Computed values

* bare Ru(0001) slab, surface Ru atom (bonded to 9 Ru, and to Co of the adsorbate; level with the adsorbate-free surface's top heavy atom; one of 3 alike) beside the adsorbed product of the step Co(C5H5)(CO)* → Co(C5H5)* + CO* (earlier: CoCp(CO)2 dissociates at its bond to CO), areal coverage of 0.99 per square nanometer: PBEsol ΔSCF on r²SCAN+rVV10 geometries (remark: its lab check passed, but had no case like this; not fully relaxed in its magnetic state; may be in another magnetic state; the product may have lower forms) Ru 3d5/2 core-level binding energy relative to E_F (calibrated against one experimental peak) 279.81 eV, ΔE_B(Ru 3d5/2) relative to the substrate line -0.18 eV
* clean RuAl(110), surface Ru atom (bonded to 6 Al and 4 Ru, and to N of the adsorbate; 0.1 Å above the adsorbate-free surface's top heavy atom; one of 2 alike) beside intact adsorbed benzotriazole, areal coverage of 1.00 per square nanometer: r²SCAN ΔSCF on r²SCAN+rVV10 geometries (remark: its lab check passed, but had no case like this; its calibration, in a metal, may not carry over) Ru 3d5/2 core-level binding energy relative to E_F (calibrated against one experimental peak) 278.83 eV
* bare Cu(111) slab, Ru atom (bonded to 4 O, and to Cu of the surface) of intact adsorbed RuO4, areal coverage of 1.14 per square nanometer: r²SCAN ΔSCF on r²SCAN+rVV10 geometries (remark: its lab check passed, but had no case like this; its calibration, in a metal, may not carry over; less sure for a transition metal in a compound) Ru 3d5/2 core-level binding energy relative to E_F (calibrated against one experimental peak) 281.62 eV